First-principles data

compound  space group  case  theory  remark  result
amorphous In-Ga-Zn-O (In:Ga:Zn = 5:1:3)  -  O atom (bonded to 1 In and 3 Zn at 1.97 to 2.18 Å), quenched structure 3, no defects  LAK on r2SCAN geometries  such values missed their lab check; a learned potential made the glass  quadrupole coupling C_Q of ¹⁷O -3.95 MHz
BaPtSi  P2₁3  geometry optimized at the r²SCAN level  PBEsol  -  ballistic conductance per area (across the (001) plane) 0.168 ×10¹⁵ S/m²; ballistic conductance per area (across the (110) plane) 0.175 ×10¹⁵ S/m²; ballistic conductance per area (across the (111) plane) 0.178 ×10¹⁵ S/m²
ZrO₂  Pca2₁  iridium at the zirconium position (Ir_Zr)  HSE06  -  zero phonon line (electron capture at charge 0) 2.89 eV; relaxation energy (electron capture at charge 0) 0.94 eV; mean phonon energy (electron capture at charge 0) 74 meV; lower bound on the Huang Rhys factor (electron capture at charge 0) 12.7; classical barrier to nonradiative capture (electron capture at charge 0) 1.01 eV; emission peak if radiative (electron capture at charge 0) 1.95 eV
wurtzite-structure Al₀.₈₃Sc₀.₁₇N with 8.33% of its cation sites occupied by Y  -  stress-free, Al₃₆Sc₈Y₄N₄₈ SQS supercell, one configuration, monodomain  r2SCAN+rVV10  not checked against measurements  piezoelectric constant e33 2.16 C/m²; piezoelectric constant e31 -0.73 C/m²; piezoelectric constant e15 -0.32 C/m²; piezoelectric constant e31,f of a clamped film -1.82 C/m²
pristine W(110)  -  isopropoxodimethylaluminium adsorbed on a full inhibitor layer of butanethiol (bound by BuSH → C4H9* + S* + ½ H2; 2.7 per nm²), 1.48 nm² slab cell, gas phase at 10 Pa  transition-state theory on r2SCAN+rVV10  not checked against measurements; with estimated vibrations  log10 of the equilibrium fractional coverage by the intact molecule, ignoring reactions (250 °C) -8.3
surface reaction RuOF₄(ads) + B(ads) → RuOF₃(ads) + BF(ads) on Ru(0001)  -  -  harmonic transition-state theory on optB88-vdW//rev-vdW-DF2  the same calculation in rev-vdW-DF2 missed its lab check on barriers; a lower path, on which other bonds change too, may exist  log10 of the forward rate constant in s⁻¹ (200 °C, per site at unit coverages) 2.7; log10 of the forward rate constant in s⁻¹ (300 °C, per site at unit coverages) 4.6; log10 of the forward rate constant in s⁻¹ (400 °C, per site at unit coverages) 5.9; log10 of the backward rate constant in s⁻¹ (300 °C, per site at unit coverages) -11.8
bare Al(111) surface  -  Cl atom (bonded to 2 Al of the surface) of the adsorbed product of the step MoCl4* → MoCl3* + Cl* (earlier: MoCl5 dissociates at its bond to Cl), at a coverage of 0.91/nm²  PBEsol ΔSCF on r2SCAN+rVV10 geometries  not checked against measurements; the product may have lower forms  core-level Cl 2p3/2 binding-energy shift (relative to Cl bonded to H in gaseous HCl, after adding the adsorbate-free surface's work function) -4.12 eV
H⁺ release from [Au(H₂O)₄]³⁺ to form [Au(OH)(H₂O)₃]²⁺ in aqueous solution  -  -  PBE0-D3(BJ)/SMD//B3LYP-D4 with 12 explicit outer waters  the same calculation in ωB97M-V/SMD missed its lab check; the method's mean absolute error on like measurements is 2.2 log units  pKa at 25 °C -3.1
β-Ga2O3  C2/m  S on O's site next to a vacancy of O, charge 0, on the O site with 3 Ga at 1.84 to 1.94 Å, atom: Ga with 2 O at 1.90 to 1.91 Å, 1 S at 2.23 Å and 1 Ga at 2.53 Å, 1.4 Å from the defect  PBEsol ΔSCF on r2SCAN geometries  such values missed their lab check, which had only other elements  core-level Ga 2p binding-energy shift (relative to the same site in the perfect crystal) -0.27 eV; core-level Ga 2p binding-energy shift (relative to the mean over Ga's sites in the perfect crystal) -0.21 eV
cleavage of the Si-N bond in Si(NHSiH₃)₃-NH₂ (Si3N4 cluster model) by aqueous HF in the presence of H₃PO₄  -  3 more waters included explicitly, 1 mol dm⁻³ etchant with its components already associated, proceeds associatively  ωB97M-V/C-PCM//B3LYP-D4  this method missed its lab check  Gibbs energy of the reactant complex relative to the separated reactants (25 °C) 0.0 kJ/mol; Gibbs energy of the first transition state relative to the separated reactants (Si-O forms, 25 °C) 17.1 kJ/mol; Gibbs energy of the first intermediate relative to the separated reactants (adduct, 25 °C) -2.0 kJ/mol; Gibbs energy of the second transition state relative to the separated reactants (H transfer, 25 °C) 5.8 kJ/mol; Gibbs energy of the second intermediate relative to the separated reactants (adduct, 25 °C) -12.5 kJ/mol; Gibbs energy of the third transition state relative to the separated reactants (Si-F forms and 2 H transfers, 25 °C) 33.5 kJ/mol
missing O atom near the interface of amorphous HfO₂ with amorphous In₃GaZn₂O₈  -  2.0 Å into the amorphous HfO2 from interface 1, total charge +1, reaction: H in the O vacancy → the vacancy + H on a nearby anion  HISS + transition-state theory with a kT/h prefactor  one path at one site in one model; not checked against measurements  log10 of the zero-point-corrected forward rate per second (at 125 °C) -14.1; log10 of the zero-point-corrected forward rate per second (at 400 °C) -2.8
otherwise clean Si(001)-2×1, with its top layer of Ge  -  reaction SiCl3* → SiCl2* + Cl* (decomposition of an adsorbed fragment; the group's Cl moves to a surface Ge atom that is two bonds from its site, and its Si atom bonds to a surface Ge atom that is two bonds from its site) at the two atoms of one dimer (Ge-SiCl3 and Ge-Cl), 2.36 nm² cell  r2SCAN+rVV10  a state with two lone dangling bonds may have a lower, spin-polarized form  zero-point correction to the reaction energy 0.00 eV
HF-facilitated splitting of the Si–N linkage of Si(NH₂)₂F-NHSiH₃ (a molecular model of silicon nitride) by water in aqueous media  -  associative pathway, 3 additional explicit waters, etchant concentration 1 mol/L  ωB97M-V/C-PCM//B3LYP-D4  this method missed its lab check; ωB97M-V's Si-N barriers are far below those from measured etch rates  Gibbs energy barrier at 25 °C (largest rise from the reactants or any minimum reached first) 42.0 kJ/mol; log10 of the Eyring rate per bond in s⁻¹ (25 °C, 1 mol/L of etchant) 5.4
bulk Ge (Fd-3m) containing In_Ge defects at a site fraction of 1.85% (8.1×10²⁰ cm⁻³)  -  periodic dopants in charge state q = 0, undoped lattice parameters from r2SCAN, w/o SOC, CB edge taken as Ec(L)  LAK on r2SCAN geometries  the same calculation in HSE06 missed its lab check  calculated change in the band gap on doping (between the host-like band edges) -0.122 eV
H_i in the Ru(0001)-electrode/amorphous SiO₂/Ru(0001)-electrode stack with 1.1 nm⁻² of excess O  -  depth in electrode 3.2 Å (from interface 2), sheet density 10.5×10¹³ cm⁻²  LAK  one site in one model  Bader charge of the H atom -0.32 e
reaction MoF* + H* → Mo* + HF* on Si-terminated hexagonal MoSi2(10-11)  -  -  RPBE//rev-vdW-DF2  the saddle is only one stage's, and another may be higher; DFT didn't follow the whole path  activation barrier from the separately adsorbed reactants 1.98 eV
amorphous Si₃N₄ with 4.3×10¹⁴ cm⁻² NH₂ and 4.3×10¹⁴ cm⁻² NH  -  reaction N-H* + Ru(tmm)(CO)3 → N-Ru(CO)3(tmm·H)* (Ru(tmm)(CO)3 = tricarbonyl(trimethylenemethane)ruthenium) at a full inhibitor layer of CF3COOH (bound by CF3COOH + NH2* → C2O2F3* + NH3; 3.4 per nm²), simulation cell cross-section 1.16 nm²  optB88-vdW//r2SCAN+rVV10  not checked against measurements; from a constrained structure, not a true saddle; its edge-sharing tetrahedra may be unusually reactive; one patch of a glass that a learned potential made; the slab has a lower form; the true top may be higher  transition-state energy (relative to the separated reactants) 1.37 eV; activation barrier (from the adsorbed state) 2.11 eV; shift of the transition-state energy by the inhibitor (inhibited less uninhibited surface, each at its best site) 1.24 eV
1,3-diisopropyltriazene adsorbed on hydroxylated α-Al2O3(0001), with 15.3 bridging OH per nm²  -  intact molecule, surface coverage 0.73 nm^-2  HSE06-D3//r2SCAN+rVV10  not checked against measurements  adsorption energy (negative if bound) -1.20 eV
amorphous InGaZnO4  -  Ga atom (bonded to 4 O; 3.28 Å from the defect) at an O vacancy holding one H (charge -1; as H on metal; the missing O was bonded to 3 In and 1 Ga; nearest metals Ga at 1.5 Å, Zn at 1.9 Å, Ga at 2.2 Å, Zn at 3.2 Å and Ga at 3.3 Å)  r2SCAN  such values missed their lab check; a learned potential made the glass; metals trap two of the electrons, and in HSE06 such forms are almost never as stable as charge +1  quadrupole coupling C_Q of ⁷¹Ga 11.6 MHz; field-gradient asymmetry η 0.45
wurtzite-structure AlN with 16.7% of its cation sites occupied by Er  -  unstressed, disorder represented by a single Al₄₀Er₈N₄₈ quasirandom cell  r2SCAN+rVV10  -  volume per cation site 22.71 Å³; c/a ratio 1.575; mean internal parameter u 0.3865
reaction 7/12 TaSi2(s) + SiH3N(CH3)2(g) → 1/4 Si3N4(s) + 17/12 SiC(s) + 7/12 TaC(s) + 9/2 H2(g)  -  -  rev-vdW-DF2  not checked against measurements  electronic reaction energy -1.85 eV; reaction free energy with each gas at 1 bar (200 °C) -4.13 eV; reaction free energy with each gas at 1 bar (300 °C) -4.46 eV; reaction free energy with each gas at 1 bar (400 °C) -4.80 eV
Cu₃P  P6₃cm  -  RPBE//rev-vdW-DF2  not checked against measurements  harmonic free energy of formation at 200 °C (from solid Cu and black phosphorus) -0.072 eV/atom; harmonic free energy of formation at 300 °C (from solid Cu and black phosphorus) -0.080 eV/atom; harmonic free energy of formation at 400 °C (from solid Cu and black phosphorus) -0.088 eV/atom
α-GeTe  -  zirconium at the germanium position (Zr_Ge), using elemental reference phases for the atomic chemical potentials  HSE06  not converged with the cell's size; a hybrid suits this metal reservoir poorly; not checked against measurements  formation energy with Fermi level at valence band top (charge +1) -1.29 eV
lacunar spinel GaTa₄Se₈  -  geometry optimized at the r²SCAN level  HSE06 + Boltzmann transport with a constant mean free path  the same calculation in r2SCAN missed its lab check  ordinary weak-field Hall coefficient at 295 K (negative if electron-like) -11.3 ×10⁻¹⁰ m³/C
clean MnO(100) surface  -  reaction Mn(acac)2* + 2 H* (on O) → Mn vacancy holding 2 H + Mn(acac)2(g) at a top Mn atom (originally bonded to 5 O), 1.35 nm^2 surface supercell  rev-vdW-DF2//r2SCAN+rVV10  not checked against measurements; a state may be metastable; a structure isn't fully relaxed  desorption energy of the etch product 2.21 eV
two-atom system of uncharged H and Re in free space  -  lowest electronic state found, classical scattering, repulsive part of the potential, vs. center-of-mass energy  scalar-relativistic r2SCAN  not checked against measurements  momentum-transfer cross section (at 100 eV) 1.19 Å²; momentum-transfer cross section (at 300 eV) 0.586 Å²; momentum-transfer cross section (at 1000 eV) 0.227 Å²; momentum-transfer cross section (at 3000 eV) 0.0841 Å²
α-cristobalite SiO2(101) with 4.9 single silanols per nm²  -  adsorbed product of the step O-H* + SiMe2(NMe2)2 → O-SiMe2(NMe2)* + HNMe2, coverage 0.61 per nm²  r2SCAN on r2SCAN+rVV10 geometries  the product may have lower forms  shift of the vacuum level by the adsorbate (relative to the adsorbate-free surface) -0.63 eV
clean RuAl(110) surface  -  C atom (bonded to 3 H and Si; one of 2 alike) of intact adsorbed SiMe2(NMe2)2, at a coverage of 1.00/nm²  PBEsol ΔSCF on r2SCAN+rVV10 geometries  its lab check passed, but had no case like this; the hole is probably overscreened in this small cell  core-level C 1s binding energy (from the Fermi level, calibrated to one measured line) 284.50 eV
electron-impact dissociative attachment of MoHF gas forming MoH and F⁻  -  -  r2SCAN-D4//ωB97X-D3(BJ)  not checked against measurements  thermochemical threshold energy at 0 K 1.77 eV
the aqueous oxidation of the Ge-Ge bond of GeH2(OH)-GeH3 (a cluster model of germanium) by HO2⁻  -  3 further explicit waters, etchant at 1 mol/L, one-step oxidation  ωB97M-V/SMD//B3LYP-D4  this method missed its lab check; ωB97M-V's barriers for Ge and SiGe are far above those from measured etch rates  gas-phase electronic part of the Gibbs energy barrier at 25 °C -54.2 kJ/mol; continuum solvation part of the Gibbs energy barrier at 25 °C 86.7 kJ/mol; zero-point part of the Gibbs energy barrier at 25 °C 3.3 kJ/mol; thermal enthalpy part of the Gibbs energy barrier at 25 °C 0.9 kJ/mol; entropic (-TΔS) part of the Gibbs energy barrier at 25 °C 49.3 kJ/mol
LuOs₂Si₂  I4/mmm  geometry optimized at the r²SCAN level  r2SCAN  -  mean Fermi velocity 5.45 ×10⁵ m/s
reaction AlH(Cp)* → AlH* + (Cp)* on Al/Ni-terminated NiAl(110)  -  -  r2SCAN+rVV10//rev-vdW-DF2  the same calculation in rev-vdW-DF2 missed its lab check; the barrier may be too low, as DFT didn't follow the whole path  activation barrier from the adsorbed reactant 1.46 eV